* HfSiO4 (I41/amd), Bi on Hf's site, charge 0, spin 1/2, about D2d symmetry: r2SCAN on HSE06 geometries net unpaired spin on all bismuth atoms combined 0.25 electrons, net unpaired spin on all hafnium atoms combined -0.01 electrons, net unpaired spin on all oxygen atoms combined 0.73 electrons, net unpaired spin on all silicon atoms combined 0.02 electrons
* beta-Si3N4 (P63/m), Bi on Si's site, charge -2, spin 1/2, about Cs symmetry: PBEsol on HSE06 geometries net unpaired spin on all bismuth atoms combined 0.45 electrons, net unpaired spin on all nitrogen atoms combined 0.43 electrons, net unpaired spin on all silicon atoms combined 0.11 electrons
* cubic yttrium sesquioxide (Ia$\bar{3}$, No. 206), Bi dopant on an Y site ($\mathrm{Bi_{Y}}$), charge -1, spin 1/2, on the Y site with 6 O at a mean 2.28 Å, about C3 symmetry: DD-PBE0 on HSE06 geometries (remark: this charge is never the stable one) net unpaired spin on all bismuth atoms combined 0.46 electrons, net unpaired spin on all oxygen atoms combined 0.44 electrons, net unpaired spin on all yttrium atoms combined 0.10 electrons